Computed values

amorphous SiO<sub>2</sub> with 4.1×10¹⁴ OH/cm², reaction O-[C5H13O2Si]* + Hf(NMe2)4 → O-Hf(NMe2)3* + [C5H13O2Si]NMe2 (Hf(NMe2)4 = tetrakis(dimethylamido)hafnium) at a full inhibitor layer of trimethoxy(propyl)silane (bound by Si(nPr)(OMe)3 + H* → SiC5H13O2* + CH4O; 2.8 per nm²), less one molecule per cell,, 1.45 nm² periodic slab model by ωB97M-V//r2SCAN+rVV10 (remark: not checked against measurements; an unconfirmed saddle; one patch of a glass that a learned potential made; the slab has a lower form) => E<sub>TS</sub> − E(separated reactants) 0.87 eV, activation energy from the adsorbed state 1.85 eV
surface reaction H<sub>2</sub>O(ads) + F(ads) → HF(ads) + OH(ads) on Ir(111) bearing 13.6 preadsorbed F per nm², periodic surface cell of 1.03 square nanometres by r2SCAN+rVV10//rev-vdW-DF2 (remark: the same calculation in rev-vdW-DF2 missed its lab check on clean surfaces' barriers; the barrier may be too low, as DFT didn't follow the whole path) => ΔE‡ from the separately adsorbed reactants 0.66 eV
Rh<sub>3</sub>InPbS<sub>2</sub> (rhodium indium lead sulfide) (R-3m), structure optimized with r2SCAN by HSE06 + Boltzmann transport with a constant mean free path (remark: not checked against measurements) => orbital MR (B ⊥ I, Bλ = 100 T nm, three-axis average) 1.4 %, orbital MR (B ⊥ I, Bλ = 1000 T nm, three-axis average) 79 %, orbital Δρ/ρ (B ∥ I, three-axis average, Bℓ = 100 T nm) 0.21 %, orbital Δρ/ρ (B ∥ I, three-axis average, Bℓ = 1000 T nm) 4.0 %
SO<sub>2</sub>⁺ + Cl + 2e⁻ channel in electron ionization of gaseous SO<sub>2</sub>Cl by ωB97M-V//ωB97X-D3(BJ) (remark: not checked against measurements) => thermochemical onset at 0 K 12.79 eV
slab model of the cubic HfO<sub>2</sub> (110) surface (Fm-3m, free-standing, 12 cation layers), no adsorbates, symmetry imposed by r2SCAN+rVV10 (remark: not checked against measurements; keeps its phase only while its symmetry is held) => average net cation charge from Bader analysis in cation layer 1 from the surface, mean of both surfaces 2.60 e, average net cation charge from Bader analysis in cation layer 2 from the surface, mean of both surfaces 2.68 e, average net cation charge from Bader analysis in cation layer 3 from the surface, mean of both surfaces 2.69 e, average net cation charge from Bader analysis in cation layer 4 from the surface, mean of both surfaces 2.70 e, average net cation charge from Bader analysis in cation layer 5 from the surface, mean of both surfaces 2.70 e, average net cation charge from Bader analysis in cation layer 6 from the surface, mean of both surfaces 2.70 e
F on O's site in a stack of monoclinic ZrO<sub>2</sub>(010) between TiN(001) electrodes, 3-fold Zr-coordinated site in m-ZrO<sub>2</sub>, 9.8 Å from the electrode's outermost plane at interface 1, 9.2×10¹³ cm⁻² by r²SCAN (remark: one site in one model; includes a wider rearrangement of the stack; not checked against measurements) => E^f at E<sub>F</sub> of the metal electrode, vs. F<sub>2</sub> and O<sub>2</sub> molecules 0.51 eV
bare Cu(111) versus methylated amorphous SiO<sub>2</sub> (SiOCH model) with 2.8 Si-CH<sub>3</sub> per nm² and 1.4 OH per nm², initial uptake of bis(ethylcyclopentadienyl)ruthenium after the inhibitor aniline (100 Pa; a layer with a one-molecule gap in each cell wherever it stays), under 10 Pa of precursor by transition-state theory on rev-vdW-DF2//r2SCAN+rVV10 (no better than guessing on published processes) (remark: this method missed its lab check on sticking probabilities; first steps on ideal surfaces, not a film's selectivity; one patch of a glass that a learned potential made; the limits are for a further step that takes 1 s or no time; the slab may have a lower form; this approach missed its lab check on selectivity; uptake on Cu(111) is rough; uptake on SiOCH is rough) => minimum log10 ratio of the uptake rate on Cu(111) to that on SiOCH at 150 °C 12.1, minimum log10 ratio of the uptake rate on Cu(111) to that on SiOCH at 250 °C 11.2, minimum log10 ratio of the uptake rate on Cu(111) to that on SiOCH at 350 °C 8.9, maximum log10 ratio of uptake rates, Cu(111) over SiOCH, at 150 °C (upper bound) 17.2, maximum log10 ratio of uptake rates, Cu(111) over SiOCH, at 250 °C (upper bound) 13.0, maximum log10 ratio of uptake rates, Cu(111) over SiOCH, at 350 °C (upper bound) 10.4
amorphous In-Ga oxide (In:Ga = 3:1), In atom (bonded to 5 O; to 6 O without the defect; 2.28 Å from the defect) at an O vacancy (charge 0; the missing O was bonded to 4 In; nearest metals In at 1.9 Å, In at 2.1 Å, In at 2.3 Å, In at 3.0 Å and Ga at 3.2 Å) by LAK on r2SCAN geometries (remark: such values missed their lab check, which had only other elements; a learned potential made the glass; it may ionize in a larger cell) => ¹¹⁵In nuclear quadrupole coupling constant (C_Q) 118 MHz
reaction Ru(C2H5)Cp(CO)2(g) + 8 O2(g) → Ru(s) + 9 CO2(g) + 5 H2(g) by optB88-vdW//rev-vdW-DF2 (remark: this method missed its lab check, putting depositions too far uphill) => electronic energy of reaction -32.26 eV, free energy change of the reaction at 200 °C, 1 bar of each gas -35.44 eV, free energy change of the reaction at 300 °C, 1 bar of each gas -35.96 eV, free energy change of the reaction at 400 °C, 1 bar of each gas -36.50 eV
2L H-MoTe<sub>2</sub> (parallel, AbA BcB), notation starts at the bottom, capitals mark anions, subject to a perpendicular field D/ε0, positive when directed upward, structure kept fixed, step is the potential change from the lower vacuum to the upper, net of the bare applied-field drop by r2SCAN+rVV10 (remark: not checked against measurements) => potential step at an applied field of 2 V/nm 2461.0 mV
amorphous gallium zinc oxide with an atomic Ga:Zn ratio of 1:5, O atom (of a hydroxyl; neighbours Zn at 2.02 Å (which has 4 O), Zn at 2.08 Å (4 O), Zn at 2.15 Å (4 O); H at 0.973 Å; 0.97 Å from the defect) at interstitial H (charge -1; as a hydroxyl; nearest metals Zn at 2.4 Å, Zn at 2.4 Å, Zn at 2.4 Å, Ga at 2.9 Å and Zn at 2.9 Å) by r²SCAN (remark: such values missed their lab check; a learned potential made the glass; metals trap two of the electrons, and in HSE06 such forms are almost never as stable as charge +1) => nuclear quadrupole coupling constant C_Q of ¹⁷O -5.60 MHz, EFG asymmetry parameter η 0.20
a 5-atom Al cluster on bare GaAs(110), lowest form found, unreacted with the surface by GGA-PBEsol (remark: the same calculation in r2SCAN+rVV10 missed its lab check; the flat form isn't level) => per-atom dissociation energy of the supported cluster into isolated adatoms 0.56 eV, formation energy per atom relative to the bulk metal 0.73 eV, E<sub>bind</sub> per atom, free-atom reference (positive = stable) 3.08 eV, fragmentation energy into adsorbed clusters of 3 and 2 atoms 1.21 eV
CH<sub>2</sub>CH(ads) → CH<sub>2</sub>C(ads) + H(ads) on the Pt(111) surface by RPBE//rev-vdW-DF2 => activation energy from the adsorbed reactant 0.59 eV
H interstitial in an amorphous In-Ga mixed oxide (In:Ga = 2:1 by moles of metal) by HSE06 (relaxed in HSE06) (remark: a learned potential made the glass; not checked against measurements; the RPA puts such levels lower in energy) => width (standard deviation) of the distribution of (+1/-1) transition levels over sites (charge -1 limited to the hydride form) 0.21 eV
loss of one H atom from adsorbed CHNH<sub>2</sub> to the surface, forming CNH<sub>2</sub>* and H*, on Al-terminated Al<sub>3</sub>Ti(110) by harmonic transition-state theory on RPBE//rev-vdW-DF2 => lg(k<sub>fwd</sub>/s⁻¹) at 200 °C 7.5, lg(k<sub>fwd</sub>/s⁻¹) at 300 °C 8.5, lg(k<sub>fwd</sub>/s⁻¹) at 400 °C 9.3, log₁₀(k_−1/s⁻¹), reverse step, per site with θ = 1 for each reacting adsorbate, T = 300 °C 10.5
Se-site vacancy in a freestanding monolayer of the 1T polytype of ZrSe<sub>2</sub> by HSE (remark: the spin is unsure; a carrier spreads over the cell; such sites, shapes and spins missed their lab check) => total magnetic moment (spin only) in charge state 0 0.0 μ_B